First-principles data

Q: What does r2SCAN meta-GGA give for HgGeO3 [R32]?
A: The E_f is -1.1 eV atom⁻¹.

Task: estimate the RPBE result for GaBiAl2O6 [Pm] (remark: doubtful: it includes the strain energy of another functional's geometry).
Answer: E_f -1.9 eV atom⁻¹

Q: What does PET-OMat-S (machine-learned potential) give for RuNiCuAl3 [P4mm]?
A: The E_f is -0.5 eV atom⁻¹.

Q: What does WC give for Au4PbP10 [R3m] (remark: doubtful: it includes the strain energy of another functional's geometry)?
A: The E_f is -0.1 eV atom⁻¹.

Q: What does PBE+U give for Li3V2FeO6 [P-1]?
A: The E_f is -2.3 eV atom⁻¹.

Task: estimate the r2SCAN meta-GGA result for Pt2Co3Si10 [R-3m].
Answer: E_f -0.4 eV atom⁻¹

Task: estimate the r2SCAN meta-GGA result for Li3Mg3Ag2 [Amm2] (remark: doubtful: it includes the strain energy of another functional's geometry).
Answer: E_f -0.1 eV atom⁻¹

Task: estimate the r2SCAN meta-GGA result for SrSc2ZrO6 [R32].
Answer: E_f -3.5 eV atom⁻¹

Task: estimate the DFT-LDA result for sodium germanide [Fd-3m].
Answer: E_f 0.0 eV atom⁻¹

Q: What does PBE+U give for TlMnTiO4 [Pnma]?
A: The E_f is -2.4 eV atom⁻¹.

Q: What does DFT (PBE) give for In6TeO12 [R-3] (remark: doubtful: it includes the strain energy of another functional's geometry)?
A: The E_f is -1.5 eV atom⁻¹.

Task: estimate the WC result for YLuSi2O7 [C2/m] (remark: doubtful: it includes the strain energy of another functional's geometry).
Answer: E_f -3.3 eV atom⁻¹

Task: estimate the DFT (PBEsol) result for InGaAl4Sb6 [P3m1] (remark: doubtful: it includes the strain energy of another functional's geometry).
Answer: E_f -0.1 eV atom⁻¹

Q: What does DFT (PBEsol) give for HfCoSi [F-43m]?
A: The E_f is -0.6 eV atom⁻¹.

Task: estimate the LAK result for RePdAs [P31m] (remark: doubtful: it includes the strain energy of another functional's geometry).
Answer: E_f 0.4 eV atom⁻¹

Q: What does DFT (PBE) give for SrPbTi2O6 [Pmm2]?
A: The E_f is -2.7 eV atom⁻¹.

Q: What does r²SCAN+D3(BJ) give for Bi3SbSTe5 [P1]?
A: The E_f is -0.2 eV atom⁻¹.

Task: estimate the DFT (PBEsol) result for TiSi2N4 [I-42d] (remark: doubtful: it includes the strain energy of another functional's geometry).
Answer: E_f -1.4 eV atom⁻¹

Q: What does SevenNet-0 (machine-learned potential) give for CaPbPt3O8 [R3m]?
A: The E_f is -1.1 eV atom⁻¹.

Task: estimate the LAK result for FePtNi2 [Cmmm] (remark: doubtful: it includes the strain energy of another functional's geometry).
Answer: E_f -0.1 eV atom⁻¹

Task: estimate the DFT (PBE) result for YAlO3 [R-3c].
Answer: E_f -3.3 eV atom⁻¹
Measurements on YAlO3 (perovskite, Pnma) find a formation enthalpy of -1813.4 kJ/mol (298 K).

Q: What does DFT (PBEsol) give for Li2BiSbS6 [R-3]?
A: The E_f is -0.3 eV atom⁻¹.

Q: What does PBE+D3(BJ) give for BaAgTeF [P4/nmm]?
A: The E_f is -2.0 eV atom⁻¹.

Task: estimate the PET-MAD-S 1.6 (machine-learned potential) result for In3AlSb4 [Pmmm] (remark: doubtful: it relaxed to a cell whose proportions differ from the given one's by over 8%).
Answer: E_f 0.1 eV atom⁻¹

Q: What does DFT-LDA give for Tl2SbBi [P4/mmm]?
A: The E_f is 0.0 eV atom⁻¹.

Q: What does TPSS give for AlTaO2Se2 [Cmmm] (remark: doubtful: it includes the strain energy of another functional's geometry)?
A: The E_f is -1.5 eV atom⁻¹.

Q: What does DFT (PBEsol) give for TaNbO5 [P2/m]?
A: The E_f is -2.8 eV atom⁻¹.

Task: estimate the PET-OMAD-S (machine-learned potential) result for Cs3YBr6 [Fm-3m].
Answer: E_f -2.0 eV atom⁻¹

Task: estimate the r2SCAN meta-GGA result for Na2TaAsO6 [R-3].
Answer: E_f -2.2 eV atom⁻¹

Task: estimate the MACE-MPA-0 (machine-learned potential) result for CrTi2TaC4 [Cmmm].
Answer: E_f -0.6 eV atom⁻¹

Task: estimate the PET-MAD-S 1.6 (machine-learned potential) result for BAl3N4 [P-43m].
Answer: E_f -1.3 eV atom⁻¹

Q: What does PBE+U give for Ag2CdV2O7 [P-42_1m]?
A: The E_f is -1.6 eV atom⁻¹.